DFT results

SrHfO3 [Imma] | r²SCAN | closest Hf–O contact distance 2.08 angstrom | closest Sr–O contact distance 2.51 angstrom